Calculated properties

TiCo7 in P-6m2
functional: PBEsol+SOC
remark: doubtful
density of states within about 0.2 eV of the Fermi level: 1.137 states/eV per atom
largest spin moment on one atom: 1.497 μB
largest orbital moment on one atom, in size: 0.073 μB

AgSnSb in P3m1, +0.5% biaxial strain in the (0001) plane
functional: WC
density of states within about 0.2 eV of the Fermi level: 0.472 states/eV per atom
mean Fermi velocity: 8.463 10⁵ m/s

Ru2Co2Cu in I4mm
functional: DFT-PBEsol
density of states within about 0.2 eV of the Fermi level: 1.283 states/eV per atom
spin polarisation near the Fermi level: 7.40 %
shear modulus (Hill average): 132.5 GPa
Young's modulus (Hill average): 338.1 GPa
elastic constant C11: 438.2 GPa
elastic constant C12: 125.9 GPa

Nb2VN3 in R32
functional: DFT-PBEsol
density of states within about 0.2 eV of the Fermi level: 0.148 states/eV per atom